Simulation summary

Within Stillinger-Weber (force field), tetragonal ordered HgS0.25Se0.25Te0.5 in I-42m (uniaxially strained by +1.2% along [110]) is found to have an average volume per atom of 30 Å³/atom. monoclinic AlGa4In2AsSb6 in Cm was studied in HISS, where its average volume per atom equals 29 Å³/atom. Within TM, cubic Sc4PSe3 in Pm-3m (biaxially strained by +2% in the (111) plane) is found to have an average volume per atom of 20 Å³/atom. Within DFT-HSE06, monoclinic ordered CdSiP0.5Sb0.5As in C2 is found to have an average volume per atom of 25 Å³/atom.